## 3C-silicon carbide (F-43m, cubic), boron dopant on a silicon site adjacent to a silicon vacancy, 3C, q = -1, S = 1, approx. Cs point group
PBEsol on HSE06 geometries results
remark: the ground state is unsure; may be spin-contaminated
combined contribution of all boron atoms to the net spin magnetisation: 0.00 electrons
combined contribution of all carbon atoms to the net spin magnetisation: 1.86 electrons
combined contribution of all silicon atoms to the net spin magnetisation: 0.14 electrons

## h-boron nitride (P6_3/mmc, hexagonal), oxygen dopant on a nitrogen site adjacent to a boron vacancy, measured host lattice constants, roughly C2v-symmetric defect with q = -1 and spin quantum number 1/2
DD-PBE0 on HSE06 geometries results
combined contribution of all boron atoms to the net spin magnetisation: 0.01 electrons
combined contribution of all nitrogen atoms to the net spin magnetisation: 0.99 electrons
combined contribution of all oxygen atoms to the net spin magnetisation: 0.00 electrons